We ran binary-encounter-Bethe (BEB) theory on Hartree-Fock orbitals with an ωB97M-V threshold on gaseous RuO2Cl2 (name: dichlorodioxoruthenium) (remark: not checked against measurements; its ionization threshold is unsure; Hartree-Fock's electronic state may differ from DFT's) and found that its ⟨σ$_{ion}$ v⟩ for Maxwellian electrons at kT_e = 2 eV is 1.9e-16 m³/s, its ⟨σ$_{ion}$ v⟩ for Maxwellian electrons at kT_e = 3 eV is 1.8e-15 m³/s, its ⟨σ$_{ion}$ v⟩ for Maxwellian electrons at kT_e = 5 eV is 1.3e-14 m³/s and its ⟨σ$_{ion}$ v⟩ for Maxwellian electrons at kT_e = 10 eV is 7.5e-14 m³/s.